Computed values

PdGeTe (space group F$\bar{4}$3m); HISS+SOC; calculated E$_{gap}$ 0.00 eV
chalcopyrite BeSiAs$_2$; rMS-RPBEl; calculated E$_{gap}$ 1.30 eV
ordered CdS$_{0.2}$Se$_{0.4}$Te$_{0.4}$ (space group I4mm); HSE12; calculated E$_{gap}$ 0.00 eV
Zr$_2$WS$_6$ (space group C2/m); TASK; calculated E$_{gap}$ 0.00 eV